Hf2TiSiC4 (space group P3m1); GGA-PBEsol; volume 14 Å³ per atom
ordered Cs₁.₅Rb₀.₅PdTe₂ (space group C2), at 1 GPa; DFT-LDA; volume 34 Å³ per atom